Computed values

LAK ΔSCF on r²SCAN geometries gives an Al atom (bonded to 4 O at 1.79 to 2.08 Å; 1.9 Å from the defect's centre; 2.9 Å into the amorphous Al2O3 from the electrode's outer plane) at an O vacancy (3.7 Å into the amorphous Al2O3 from the electrode's outer plane) in a stack of amorphous Al2O3 between Mo(110) electrodes with 6.2 more O per nm² (remark: atoms' shifts narrowly missed their lab check; one small model of the interface; the stack has a lower, rebuilt form; a final state screened by an electron from the metal, up to 1 eV under the poorly screened one; the oxide's binding energies are probably too high) an Al 2p core-electron binding energy (CEBE) from the Fermi level, with one-line calibration to experiment of 75.15 eV.

r²SCAN+rVV10//rev-vdW-DF2 predicts that the reaction Si2H6* → 2 SiH3* on Si-terminated C54-TiSi2(111) precovered with 5.9 I per nm² (1.36 nm² of surface per periodic cell) (remark: the same calculation in rev-vdW-DF2 missed its lab check on clean surfaces' barriers; the layer has a lower arrangement that the search missed; the saddle has no imaginary mode on a rigid slab; the surface itself rearranges; the layer rearranges into a higher form than its reference, and a lower one may exist) has an activation energy from the adsorbed reactant of 1.24 eV and an ETS − E(gas-phase reactant) of 0.91 eV.

r²SCAN predicts that Au at the Σ19 (116)[1-10] symmetric tilt grain boundary in bcc Mo (most stable site, one solute atom per 0.61 nm²) has a distance from the Au solute to the nearest Mo atom of 2.74 Å, a Bader partial charge of the Au impurity atom of -0.97 e and a Voronoi atomic volume of segregated Au of 19.6 Å3.

r²SCAN ΔSCF gives an O atom (neighbours In at 2.04 Å (which has 5 O), In at 2.07 Å (5 O), In at 2.13 Å (5 O); 3.8 Å from the defect) at an O vacancy with one H 2.2 Å away (charge -1; as H on metal; the missing O was bonded to 1 In, 1 Ga and 2 Zn; the metals nearest to the vacant site are Zn at 1.4 Å, Ga at 1.5 Å, Zn at 2.0 Å, In at 2.4 Å and Zn at 3.4 Å) in amorphous In-Ga-Zn-O (In:Ga:Zn = 4:2:3) (remark: not checked against measurements; a learned potential made the glass; it may ionize in a larger cell; metals trap two of the electrons, and in HSE06 such forms are almost never as stable as charge +1; without the cell's charged background, about 0.2 eV higher per unit of positive charge) an O 1s core-level binding energy shift relative to the O average in the defect-free film of -0.28 eV.